Computed values

[MACE-MPA-0 (machine-learned potential)] Nb1 O6 Pb2 Ti1 (space group No. 99): lowest ω_opt(Γ) (< 0 if imaginary) = 38.45 cm^-1
[MACE-MPA-0 (machine-learned potential)] magnesium tin nitride (MgSnN2) (space group No. 166) (remark: without LO-TO splitting): highest phonon wavenumber at q = 0 (without LO–TO splitting) = 696 cm^-1
[r2SCAN] Fe2Co4TlGa (space group R-3m): magnetic moment = 1.40 Bohr magnetons per atom
[SevenNet-l3i5 (machine-learned potential)] Bi2 Cs1 La1 O7 (space group No. 123): Voigt–Reuss–Hill shear modulus = 25.65 GPa, VRH-averaged elastic modulus E = 67.01 GPa, elastic constant C11 = 149.6 GPa, elastic constant C12 = 29.11 GPa, elastic constant C13 = 28.51 GPa, elastic constant C33 = 74.17 GPa
[PBE] HfZrNb2O8 (space group Pmm2) (remark: doubtful): N(E) within ~0.4 eV of EF = 0.611 states/eV per atom
[PBE] CdHgZn2S4 (space group P1), P1 order with 54% unlike pairs (remark: doubtful: it includes the strain energy of another functional's geometry): E_form = -0.57 eV per atom
[rev-vdW-DF2] Cd2 I3 Sb3 Si2 (space group No. 8): E_form = -0.14 eV per atom
[LDA] Cu3 Ni1 (space group No. 166), (0001) plane strained biaxially by -2%: N(E) within ~0.2 eV of EF = 0.465 states/eV per atom, average electron speed at the Fermi level = 5.882 10⁵ m/s, strain energy per atom = 12.08 meV/atom, mean biaxial stress (tension positive) = -9.695 GPa
[AM05] Co1 Mo2 (space group No. 225), pressurized to 4 GPa: computed band gap = 0.00 eV
[BLYP] Al2 Ga1 N4 Y1 (space group No. 6): electron effective mass = 0.26 mₑ
[rigid-ion Morse (force field)] ordered Mg0.5Zn0.5O (space group No. 59): cell volume per atom = 9.3 Å³/atom
[r2SCAN] AuPdSn2 (space group P3m1): mass per unit volume = 10.48 g/cc, average nearest-neighbor distance ⟨dNN⟩ = 2.772 Å, length of lattice vector a = 4.180 Å, cell length c = 16.98 Å, average nearest-neighbor distance at the 8-coordinate Pd site = 2.768 Å
[PBE] Nb3 Se2 Te4 (space group No. 156): computed band gap = 0.00 eV
[MACE-MPA-0 (machine-learned potential)] Ca1 O4 Zn3 (space group No. 38): incompressibility = 106 GPa
[PBEsol] Ge8 Pd1 Y4 (space group No. 25), pressurized to 5 GPa: cell volume per atom = 19.0 Å³/atom
[PBE0@PBE] ordered Ge0.375Si0.625 (space group No. 35), -1.6% strain applied along the [010] axis: computed band gap = 1.36 eV
[LDA] CuSiN2 (space group P-6m2): cell volume per atom = 10.3 Å³/atom
[PET-OMat-S+D3(BJ) (machine-learned potential)] Al2 Ga3 In1 N6 (space group No. 8): incompressibility = 173 GPa
[MACE-MPA-0 (machine-learned potential)] WS2, sheet: average in-plane Young's modulus Y2D = 85.60 N/m
[LDA] O4 Ta1 Ti1 (space group No. 113) (remark: doubtful): N(E) within ~0.4 eV of EF = 0.528 states/eV per atom, degree of spin polarisation around EF = 16.27 %
[PBEsol] Li8 O6 V1 (space group No. 148), +2.25% biaxial strain parallel to (0001), zero out-of-plane strain (remark: doubtful: the average over energy may be far from the value at the Fermi level itself, and can even change the other way): N(E) within ~0.4 eV of EF = 0.243 states/eV per atom
[PBE] Zn3 Zr1 (space group No. 225): E_form = -0.15 eV per atom
[PBE] MgCdF4 (space group Cmmm), +1% biaxial strain in the (001) plane: strain energy per atom = 1.228 meV/atom, mean biaxial stress (tension positive) = 1.387 GPa
[PET-OMat-S (machine-learned potential)] Co4 Fe2 Si1 Zn1 (space group No. 166): cell volume per atom = 11.3 Å³/atom
[GLLB-SC] zinc metasilicate (ZnSiO3) (space group No. 12), -0.75% strain applied along the [010] axis: computed Eg^dir = 5.200 eV
[SevenNet-l3i5 (machine-learned potential)] Y2TiCoO6 (space group Fm-3m): cell volume per atom = 11.1 Å³/atom
[LDA] Bi1 Ge2 Sb1 Te5 (space group No. 156): E_form = -0.13 eV per atom
[PET-OMAD-S (machine-learned potential)] TaNbCN (space group Cm): E_form = -0.85 eV per atom
[SevenNet-0 (machine-learned potential)] Cd1 P1 Sb1 Sn1 (space group No. 160): cell volume per atom = 30.9 Å³/atom
[r2SCAN] Ag1 Co1 Cu1 Sn1 (space group No. 216): magnetic moment = 0.41 Bohr magnetons per atom
[PBE+U] Cs3RbCr2O5 (space group Cm): maximum spin magnetic moment on a single atom = 2.900 μB
[rVV10] C3 Si2 (space group No. 166): length of lattice vector a = 2.792 Å, cell length c = 45.47 Å, mass per unit volume = 2.993 g/cc, average nearest-neighbor distance ⟨dNN⟩ = 1.751 Å